ZrF4 (bulk) in C2/c, etch reaction ZrF4(s) + 3 Htfac(g) → ZrF(tfac)3(g) + 3 HF(g) (tfac = trifluoroacetylacetonate)
functional: RPBE//r²SCAN+rVV10
remark: only r2SCAN+rVV10 has a lab check's verdict
overall reaction energy per atom removed: 1.40 eV

fluorinated monoclinic HfO2(-111), with 18.3 F per nm², reaction Hf* + 4 F* + 3 Ga(NMe2)3(g) → Hf vacancy + HfF(NMe2)3(g) + 3 GaF(NMe2)2(g) at a top Hf atom (originally bonded to 6 F; already out on the surface, 6.3 Å from its lattice site), in a rebuilt form of the surface, 1.31 nm² cell
functional: RPBE//r²SCAN+rVV10
remark: r2SCAN+rVV10 missed its lab check on which materials etch; the last uptake includes an O atom's return to its site; the surface has many rebuilt forms, and lower ones may exist; the surface is metastable, as it has a lower form
overall reaction energy per atom removed: 1.93 eV

SnF4(001), reaction Sn* + 4 F* + 3 SiI4(g) → Sn vacancy + SnFI3(g) + 3 SiFI3(g) at a top Sn atom (originally bonded to 6 F), 1.65 nm² cell
functional: RPBE//r²SCAN+rVV10
remark: r2SCAN+rVV10 missed its lab check on which materials etch
overall reaction energy per atom removed: -1.88 eV

InF3 (bulk) in R-3c, etch reaction InF3(s) + 2 CF3COOH(g) → InF(CF3COO)2(g) + 2 HF(g)
functional: ωB97M-V//r²SCAN+rVV10
remark: only r2SCAN+rVV10 has a lab check's verdict
overall reaction energy per atom removed: 2.59 eV

bulk MnCl2 in R-3m, etch reaction MnCl2(s) + Hacnac(g) → MnCl(acnac)(g) + HCl(g) (acnac = 4-iminopent-2-en-2-olate)
functional: RPBE//r²SCAN+rVV10
remark: only r2SCAN+rVV10 has a lab check's verdict
overall reaction energy per atom removed: 1.01 eV